Calculated properties

| crystal | symmetry | case | theory | ratio of the best axis's peak power factor with electrons at 300 K by AMSET to the worst axis's at that doping | peak figure of merit with electrons at 300 K for an assumed lattice | electrons' deformation potential [eV] | electronic permittivity, as AMSET was given it | static permittivity, as AMSET was given it |
|---|---|---|---|---|---|---|---|---|
| Au2 O8 Sr5 | I4/mmm, no. 139 | temperature: 300, carriers: electrons, doping: 19 | r2SCAN | 5.2 | 0.12 | 2.1 | 4.3 | 13.2 |